compound & symmetry & method & reflectance (450 nm) [%] & reflectance (550 nm) [%] & reflectance (633 nm) [%] & reflectance (650 nm) [%] \\
\hline
MnIrPtGa & I$\bar{4}$m2 & r2SCAN & 60 & 58 & 55 & 54 \\
Pd$_2$Zn$_3$Al$_2$ & C2/m & r2SCAN & 56 & 60 & 61 & 62 \\
Sr$_2$PtAlO$_6$ & P$\bar{1}$ & r2SCAN & 14 & 12 & 10 & 10 \\
KPt$_4$B$_4$ & I4/m & r2SCAN & 51 & 47 & 43 & 44 \\
Ni$_5$Ir$_2$Ga & Fmmm & r2SCAN & 62 & 66 & 67 & 67 \\
CuAg$_8$ & Immm & r2SCAN & 76 & 92 & 96 & 96 \\
SrZn$_5$ & P6/mmm & r2SCAN & 67 & 65 & 61 & 61 \\
La$_2$Pd$_6$AlB & R$\bar{3}$m & r2SCAN & 47 & 49 & 45 & 45 \\
Ca5IrAu2 & Pbam & r2SCAN & 51 & 55 & 55 & 56 \\
Na$_9$Sn$_4$ & P6$_3$/mmc & r2SCAN & 54 & 39 & 34 & 33 \\
Ca$_8$RhSn$_2$ & C2/m & r2SCAN & 50 & 49 & 49 & 49 \\
Ti$_2$NbRu & P4/mmm & r2SCAN & 59 & 56 & 55 & 56 \\